Computed values

| crystal | space group | theory | magnetic moment [μ_B/atom] |
|---|---|---|---|
| ferroelectric LiNbO3 | R3c | r²SCAN | 0.00 |